First-principles data

Crystal  Symmetry  Case  Functional  Remark  Result
TaNbN₂  P-6m2, No. 187  -  r2SCAN+D3(BJ)-ATM  -  formation energy -1.33 eV per atom
HfZr₂SiO₈  P2/m, No. 10  on the lattice of HfZr2TiO8  PBEsol  doubtful  hole mass (harmonic mean over directions) 0.838 m_e
Co₃Ir₂Si₁₀  R-3m, No. 166  -1.6% biaxial strain in the (010) plane  PBEsol  -  volume 13.3 Å³ per atom
Zr2CB  P4/mmm  -  MACE-MPA-0 (machine-learned potential)  -  shear modulus (Hill average) 128.3 GPa; Young's modulus (Hill average) 318.9 GPa; elastic constant C11 388.0 GPa; elastic constant C12 149.1 GPa; elastic constant C13 99.13 GPa; elastic constant C33 393.6 GPa
K₂PbCuCl₆  Fm-3m, No. 225  -  r2SCAN  -  formation energy -1.47 eV per atom
Na₂OsS₄  P-62m, No. 189  -  PBE  -  formation energy -0.39 eV per atom
GeSSe  P3m1, No. 156  -  PET-MAD-S 1.6+D3(BJ) (machine-learned potential)  -  formation energy -0.26 eV per atom
Sn₂Pb₂S₃Te  -  free-standing 2D crystal  rev-vdW-DF2  doubtful  electron affinity 2.99 eV